r2SCAN run on TaNb2W2Mo (space group Amm2), neutral Nb vacancy (14-fold site), 24-atom cell, from the pure elements finished: ΔE_f = 3.52 eV
TM run on pyrite-type PdN2, neutral N_i, palladium-rich, 48 atoms/cell (remark: doubtful: it includes the strain energy of another functional's geometry) finished: ΔE_f = 2.43 eV
LDA run on Mg2Pb4S5Se (space group Pmm2, #25), neutral v_S (site 2 of 5), relative to the pure elements, supercell of 24 atoms (remark: doubtful: it includes the strain energy of another functional's geometry) finished: ΔE_f = 2.69 eV
r2SCAN run on Zr3Ni8Al (space group Cm, #8), neutral v_Zr (next to 3 Al, 12 Ni and 1 Zr), relative to the pure elements, supercell of 36 atoms finished: ΔE_f = 1.97 eV